With rev-vdW-DF2, we obtain for CH3NH2* dissociation to CH3* and NH2* on the mixed Ni/Si termination of NiSi(010) (b < a < c setting) a C-N distance in the transition state (breaking bond) of 2.22 Å, a magnitude of the transition state's imaginary frequency (rigid slab) of 501 cm-1, a net Bader charge on the adsorbate in the transition state of -0.48 e and a zero-point correction to the forward barrier of -0.18 eV.